| formula | space group | case | theory | result |
|---|---|---|---|---|
| TbPtIn | No. 189 | (303̄2) slab | r²SCAN | workfunction 3.72 eV |
| CuVF₄ | No. 1 | - | r2SCAN+U | average volume per atom 12.5 Å3/atom |